Relaxed structures from a DFT study of B on Ga's site next to Ca on Ga's site in GaN (P63mc)

They can include metastable forms and reference structures, such as a clean host or a free molecule. Learned potentials proposed many of the starting structures, and made any amorphous part.

A periodic cell (BCaGa76N78, charge +1, net moment 2 μB), relaxed in HSE06:
156
Lattice="11.1438 -2.7574 5.1846 -1.592 -8.2721 10.3692 6.3679 -5.5148 -10.3692" pbc="T T T"
N 7.995 -6.52 -8.413
Ga 6.375 -7.39 -7.775
N 4.797 -4.594 -5.877
N 6.383 -7.357 -5.829
N 9.586 -7.36 -5.819
N 12.818 -7.35 -5.81
Ga 6.37 -9.19 -5.191
Ga 4.788 -6.432 -5.211
Ga 7.979 -6.432 -5.205
Ga 11.184 -6.441 -5.187
N 4.787 -6.419 -3.258
N 7.979 -6.425 -3.251
N 15.897 -9.279 -3.231
N 6.377 -9.174 -3.237
N 9.553 -9.198 -3.233
N 12.736 -9.203 -3.231
N 11.16 -6.44 -3.233
N 3.191 -3.674 -3.242
N 6.37 -3.689 -3.216
Ga 14.305 -10.153 -2.586
Ga 4.782 -10.08 -2.635
Ga 7.961 -10.111 -2.602
Ga 11.139 -10.119 -2.593
Ga 9.558 -7.358 -2.601
Ga 12.74 -7.371 -2.597
Ga 15.917 -7.45 -2.646
Ga 6.382 -7.328 -2.622
Ga 4.78 -4.591 -2.591
Ga 7.961 -4.595 -2.589
N 7.966 -10.128 -0.659
N 4.782 -9.819 -0.669
N 3.18 -7.289 -0.678
N 6.384 -7.299 -0.672
N 6.121 -12.85 -0.558
N 11.146 -10.118 -0.644
N 14.329 -10.113 -0.638
N 9.555 -7.359 -0.645
N 12.746 -7.354 -0.648
N 4.78 -4.582 -0.637
N 7.974 -4.576 -0.635
N 11.143 -4.595 -0.634
N 3.18 -1.835 -0.638
Ga 11.106 -11.953 -0.005
Ga 7.862 -11.945 0.018
Ga 14.313 -11.949 -0.008
Ga 9.564 -9.201 -0.001
Ga 12.734 -9.194 -0.011
Ga 6.487 -9.104 0.009
Ga 4.788 -6.414 -0.006
Ga 7.985 -6.407 0.003
Ga 11.15 -6.439 -0.007
Ga 14.343 -6.445 -0.012
Ga 3.187 -3.68 0.003
Ga 6.375 -3.665 -0.001
Ga 1.584 -0.983 0.017
B 4.78 -12.587 0.136
N 4.778 -12.357 1.568
N 2.861 -9.003 1.844
N 11.136 -11.956 1.949
N 9.598 -9.196 1.948
N 12.742 -9.184 1.939
N 6.549 -9.086 1.894
N 1.569 -6.418 1.948
N 11.152 -6.435 1.945
N 9.573 -14.717 1.961
N 7.941 -11.953 1.955
N 14.32 -11.935 1.951
N 4.789 -6.441 1.952
N 7.994 -6.392 1.953
N 3.199 -3.705 1.957
N 6.381 -3.672 1.956
N 9.576 -3.648 1.976
Ca 4.723 -10.226 2.376
Ga 6.384 -12.951 2.535
Ga 14.337 -10.081 2.548
Ga 9.545 -12.875 2.582
Ga 12.728 -12.875 2.559
Ga 7.999 -10.093 2.592
Ga 11.166 -10.115 2.586
Ga 9.561 -7.357 2.584
Ga 6.415 -7.331 2.597
Ga 12.742 -7.349 2.579
Ga 3.174 -7.241 2.639
Ga 1.591 -4.583 2.605
Ga 4.801 -4.596 2.596
Ga 7.981 -4.573 2.591
Ga 11.147 -4.61 2.595
Ga 3.224 -1.875 2.601
Ga 6.397 -1.839 2.6
N 6.35 -12.869 4.492
N 9.546 -12.879 4.536
N 12.725 -12.889 4.519
N 7.962 -10.116 4.544
N 11.153 -10.121 4.545
N 9.55 -7.368 4.542
N 6.37 -7.349 4.55
N 12.739 -7.346 4.536
N 4.791 -4.596 4.549
N 7.974 -4.591 4.545
N 11.146 -4.636 4.548
N 14.579 -15.602 4.626
N 1.583 -10.109 4.561
N 4.764 -10.115 4.639
N 3.178 -7.343 4.567
N 1.596 -4.603 4.557
Ga 14.225 -11.862 5.079
Ga 12.839 -14.71 5.194
Ga 7.946 -11.955 5.16
Ga 11.123 -11.96 5.17
Ga 4.779 -11.939 5.2
Ga 3.197 -9.196 5.21
Ga 6.353 -9.202 5.183
Ga 9.547 -9.204 5.183
Ga 12.721 -9.168 5.174
Ga 11.139 -6.465 5.185
Ga 1.576 -6.439 5.214
Ga 4.785 -6.436 5.2
Ga 7.961 -6.446 5.186
Ga 3.195 -3.682 5.187
Ga 6.383 -3.679 5.188
Ga 9.569 -3.739 5.199
N 12.767 -14.711 7.139
N 7.95 -11.952 7.121
N 11.107 -11.947 7.128
N 6.371 -9.196 7.149
N 9.548 -9.201 7.138
N 7.944 -6.462 7.14
N 11.139 -6.461 7.138
N 3.17 -9.184 7.163
N 1.552 -6.447 7.176
N 4.759 -6.444 7.153
Ga 9.517 -12.877 7.78
Ga 12.623 -12.905 7.823
Ga 1.589 -10.109 7.777
Ga 4.775 -10.11 7.767
Ga 7.953 -10.116 7.774
Ga 11.129 -10.108 7.782
Ga 3.159 -7.354 7.796
Ga 6.352 -7.372 7.786
Ga 9.541 -7.366 7.776
Ga -0.056 -7.344 7.821
N 4.777 -10.1 9.735
N 7.967 -10.107 9.732
N 11.141 -10.112 9.735
N 6.344 -7.358 9.746
N 3.107 -7.348 9.75
N 9.547 -7.346 9.732
Ga 7.969 -11.935 10.384
Ga 11.133 -11.943 10.392
Ga 3.183 -9.192 10.374
Ga 6.376 -9.2 10.378
Ga 9.55 -9.182 10.361
N 11.135 -11.934 12.349
N 9.558 -9.15 12.32
N 6.411 -9.209 12.352
Ga 8.025 -10.094 12.999

A periodic cell (BCaGa76N78, net moment 1 μB), relaxed in HSE06:
156
Lattice="11.1438 -2.7574 5.1846 -1.592 -8.2721 10.3692 6.3679 -5.5148 -10.3692" pbc="T T T"
N 7.995 -6.524 -8.417
Ga 6.368 -7.385 -7.779
N 4.795 -4.59 -5.88
N 6.378 -7.352 -5.832
N 9.583 -7.357 -5.821
N 12.813 -7.347 -5.813
Ga 6.367 -9.186 -5.195
Ga 4.781 -6.427 -5.212
Ga 7.975 -6.43 -5.207
Ga 11.182 -6.436 -5.187
N 4.78 -6.42 -3.26
N 7.975 -6.424 -3.253
N 15.89 -9.276 -3.233
N 6.373 -9.17 -3.245
N 9.548 -9.196 -3.235
N 12.729 -9.196 -3.232
N 11.15 -6.438 -3.234
N 3.187 -3.672 -3.248
N 6.363 -3.694 -3.207
Ga 15.905 -7.438 -2.655
Ga 4.775 -10.075 -2.629
Ga 7.954 -10.11 -2.607
Ga 11.136 -10.116 -2.597
Ga 14.299 -10.148 -2.591
Ga 9.554 -7.356 -2.603
Ga 12.742 -7.354 -2.601
Ga 6.376 -7.326 -2.622
Ga 4.77 -4.593 -2.589
Ga 7.957 -4.594 -2.585
N 7.963 -10.126 -0.664
N 4.776 -9.811 -0.688
N 3.181 -7.3 -0.674
N 6.384 -7.291 -0.677
N 6.121 -12.851 -0.566
N 11.143 -10.116 -0.647
N 14.324 -10.11 -0.643
N 9.551 -7.357 -0.645
N 12.741 -7.352 -0.649
N 4.775 -4.581 -0.637
N 7.97 -4.574 -0.632
N 11.135 -4.594 -0.633
N 3.177 -1.835 -0.641
Ga 7.858 -11.94 0.014
Ga 11.103 -11.95 -0.003
Ga 14.309 -11.945 -0.009
Ga 9.559 -9.2 -0.002
Ga 12.732 -9.191 -0.011
Ga 6.47 -9.103 0
Ga 4.78 -6.419 0
Ga 7.978 -6.406 0.005
Ga 11.146 -6.436 -0.009
Ga 14.339 -6.43 -0.026
Ga 3.182 -3.681 0.003
Ga 6.368 -3.664 -0.002
Ga 1.581 -0.981 0.013
B 4.776 -12.594 0.132
N 4.777 -12.385 1.56
N 11.137 -11.954 1.948
N 14.316 -11.934 1.941
N 9.607 -9.194 1.947
N 12.745 -9.184 1.938
N 2.979 -9.075 1.886
N 6.575 -9.072 1.88
N 11.15 -6.433 1.945
N 9.57 -14.713 1.958
N 7.938 -11.95 1.953
N 1.566 -6.399 1.953
N 4.78 -6.439 1.952
N 7.993 -6.385 1.954
N 3.195 -3.7 1.955
N 6.374 -3.669 1.956
N 9.572 -3.644 1.977
Ca 4.778 -10.259 2.422
Ga 6.382 -12.957 2.531
Ga 9.545 -12.87 2.584
Ga 12.733 -12.869 2.576
Ga 8.005 -10.085 2.588
Ga 11.171 -10.114 2.592
Ga 14.335 -10.09 2.566
Ga 9.557 -7.354 2.582
Ga 12.741 -7.35 2.579
Ga 3.155 -7.331 2.594
Ga 6.401 -7.329 2.588
Ga 1.586 -4.59 2.6
Ga 4.789 -4.608 2.592
Ga 7.975 -4.569 2.589
Ga 11.144 -4.607 2.591
Ga 3.223 -1.876 2.599
Ga 6.394 -1.836 2.599
N 6.347 -12.868 4.49
N 9.544 -12.875 4.535
N 12.729 -12.884 4.52
N 7.963 -10.114 4.542
N 11.153 -10.12 4.547
N 9.546 -7.366 4.541
N 6.367 -7.347 4.548
N 12.736 -7.348 4.534
N 4.787 -4.593 4.548
N 7.969 -4.588 4.544
N 11.142 -4.635 4.546
N 14.575 -15.604 4.62
N 1.579 -10.102 4.551
N 3.172 -7.343 4.557
N 1.592 -4.596 4.556
N 4.772 -10.117 4.688
Ga 12.836 -14.697 5.199
Ga 7.944 -11.952 5.161
Ga 11.131 -11.961 5.184
Ga 4.775 -11.941 5.21
Ga 14.226 -11.866 5.189
Ga 3.191 -9.192 5.196
Ga 6.356 -9.197 5.193
Ga 9.55 -9.205 5.184
Ga 12.728 -9.175 5.189
Ga 11.138 -6.465 5.185
Ga 1.579 -6.44 5.199
Ga 4.772 -6.439 5.186
Ga 7.955 -6.444 5.182
Ga 3.191 -3.681 5.184
Ga 6.377 -3.675 5.187
Ga 9.564 -3.734 5.197
N 12.756 -14.704 7.138
N 7.938 -11.951 7.122
N 11.085 -11.952 7.134
N 9.544 -9.197 7.137
N 7.939 -6.458 7.137
N 11.133 -6.451 7.137
N 4.755 -6.441 7.147
N 3.165 -9.181 7.163
N 6.372 -9.191 7.158
N 1.549 -6.444 7.169
Ga 9.52 -12.869 7.776
Ga 12.687 -12.839 7.777
Ga 1.586 -10.107 7.77
Ga 4.77 -10.108 7.759
Ga 7.954 -10.115 7.774
Ga 11.138 -10.112 7.769
Ga 3.155 -7.352 7.79
Ga 6.347 -7.366 7.784
Ga 9.539 -7.364 7.771
Ga -0.059 -7.341 7.812
N 4.774 -10.098 9.733
N 7.964 -10.104 9.733
N 11.136 -10.109 9.73
N 6.34 -7.354 9.743
N 3.105 -7.345 9.747
N 9.543 -7.343 9.727
Ga 7.966 -11.933 10.384
Ga 11.136 -11.943 10.377
Ga 3.179 -9.189 10.37
Ga 6.372 -9.196 10.378
Ga 9.551 -9.179 10.357
N 11.131 -11.932 12.343
N 6.407 -9.204 12.35
N 9.555 -9.147 12.315
Ga 8.022 -10.088 12.998

A periodic cell (BCaGa76N78, charge -1), relaxed in HSE06:
156
Lattice="11.1438 -2.7574 5.1846 -1.592 -8.2721 10.3692 6.3679 -5.5148 -10.3692" pbc="T T T"
N 7.999 -6.533 -8.413
Ga 6.369 -7.387 -7.775
N 4.794 -4.596 -5.88
N 6.378 -7.359 -5.827
N 9.586 -7.357 -5.819
N 12.817 -7.345 -5.811
Ga 6.358 -9.193 -5.169
Ga 4.781 -6.43 -5.207
Ga 7.975 -6.433 -5.204
Ga 11.187 -6.434 -5.188
N 4.782 -6.421 -3.258
N 7.975 -6.426 -3.252
N 15.887 -9.285 -3.228
N 6.363 -9.18 -3.226
N 9.549 -9.196 -3.235
N 12.731 -9.198 -3.23
N 11.152 -6.438 -3.233
N 3.189 -3.672 -3.25
N 6.364 -3.692 -3.218
Ga 15.913 -7.442 -2.657
Ga 14.3 -10.153 -2.586
Ga 7.949 -10.108 -2.6
Ga 11.136 -10.115 -2.595
Ga 9.554 -7.356 -2.6
Ga 12.748 -7.353 -2.603
Ga 6.374 -7.336 -2.609
Ga 4.774 -4.595 -2.592
Ga 7.956 -4.596 -2.588
Ga 4.777 -10.088 -2.485
N 7.961 -10.118 -0.663
N 3.179 -7.296 -0.669
N 6.389 -7.288 -0.672
N 6.131 -12.855 -0.564
N 11.141 -10.113 -0.645
N 14.325 -10.117 -0.638
N 4.779 -10.028 -0.575
N 9.554 -7.354 -0.645
N 12.743 -7.354 -0.65
N 4.777 -4.577 -0.639
N 7.973 -4.571 -0.634
N 11.137 -4.592 -0.633
N 3.176 -1.832 -0.642
Ga 14.32 -11.953 0.015
Ga 7.849 -11.931 0.006
Ga 11.105 -11.949 -0.004
Ga 9.544 -9.199 -0.002
Ga 12.733 -9.194 -0.008
Ga 6.381 -9.144 -0.033
Ga 4.781 -6.427 -0.009
Ga 7.97 -6.414 0.003
Ga 11.148 -6.436 -0.008
Ga 14.342 -6.43 -0.029
Ga 3.182 -3.679 0.001
Ga 6.37 -3.665 -0.003
Ga 1.577 -0.964 0.012
B 4.779 -12.506 0.118
N 4.779 -12.411 1.571
N 11.14 -11.954 1.947
N 9.614 -9.192 1.948
N 12.75 -9.186 1.939
N 2.966 -9.061 1.871
N 6.592 -9.058 1.866
N 4.782 -6.435 1.95
N 11.154 -6.432 1.945
N 9.573 -14.712 1.957
N 7.939 -11.952 1.95
N 14.33 -11.943 1.959
N 1.562 -6.392 1.956
N 7.999 -6.378 1.955
N 3.197 -3.701 1.956
N 6.377 -3.667 1.956
N 9.575 -3.641 1.976
Ca 4.78 -10.257 2.318
Ga 6.379 -12.961 2.527
Ga 9.546 -12.867 2.582
Ga 12.741 -12.866 2.583
Ga 8 -10.08 2.576
Ga 11.175 -10.114 2.592
Ga 14.34 -10.099 2.579
Ga 9.558 -7.353 2.58
Ga 12.745 -7.352 2.581
Ga 3.155 -7.333 2.584
Ga 6.405 -7.332 2.578
Ga 1.585 -4.588 2.604
Ga 4.792 -4.61 2.59
Ga 7.98 -4.565 2.591
Ga 11.147 -4.603 2.593
Ga 3.226 -1.877 2.599
Ga 6.398 -1.833 2.601
N 6.352 -12.873 4.49
N 9.551 -12.873 4.535
N 12.736 -12.876 4.522
N 1.579 -10.103 4.546
N 7.965 -10.115 4.537
N 11.154 -10.117 4.547
N 9.548 -7.365 4.54
N 6.369 -7.345 4.543
N 12.736 -7.347 4.536
N 4.79 -4.592 4.548
N 7.974 -4.585 4.547
N 11.144 -4.635 4.546
N 14.57 -15.607 4.622
N 4.773 -10.121 4.639
N 3.174 -7.34 4.553
N 1.589 -4.593 4.561
Ga 12.851 -14.687 5.192
Ga 7.948 -11.953 5.156
Ga 11.15 -11.959 5.183
Ga 4.777 -11.937 5.191
Ga 14.318 -11.905 5.155
Ga 3.199 -9.197 5.175
Ga 6.351 -9.201 5.171
Ga 9.552 -9.205 5.18
Ga 12.739 -9.183 5.189
Ga 11.14 -6.463 5.184
Ga 1.58 -6.44 5.199
Ga 4.774 -6.44 5.182
Ga 7.957 -6.442 5.18
Ga 3.191 -3.681 5.186
Ga 6.382 -3.673 5.187
Ga 9.573 -3.717 5.199
N 12.76 -14.705 7.136
N 7.938 -11.951 7.119
N 11.083 -11.95 7.134
N 6.37 -9.193 7.146
N 9.543 -9.197 7.135
N 7.939 -6.461 7.135
N 11.132 -6.452 7.136
N 4.758 -6.441 7.146
N 3.17 -9.183 7.15
N 1.553 -6.444 7.166
Ga 9.522 -12.868 7.775
Ga 12.696 -12.833 7.766
Ga 1.589 -10.105 7.768
Ga 4.771 -10.109 7.756
Ga 7.954 -10.114 7.771
Ga 11.14 -10.11 7.769
Ga 3.155 -7.353 7.786
Ga 6.35 -7.369 7.783
Ga 9.54 -7.364 7.774
Ga -0.062 -7.334 7.817
N 4.775 -10.097 9.73
N 7.966 -10.101 9.73
N 11.136 -10.106 9.73
N 6.345 -7.353 9.743
N 3.107 -7.344 9.744
N 9.544 -7.344 9.724
Ga 7.967 -11.93 10.384
Ga 11.14 -11.941 10.377
Ga 3.179 -9.187 10.368
Ga 6.375 -9.195 10.379
Ga 9.552 -9.174 10.373
N 11.135 -11.931 12.342
N 6.408 -9.203 12.348
N 9.557 -9.144 12.316
Ga 8.03 -10.08 13.005
